DFT results

With DFT (r2SCAN), we obtain for CsNaZn3O4 in Cm, no. 8 a mean distance d_avg of the 2 nearest atoms from the Cs site of 2.969 Å.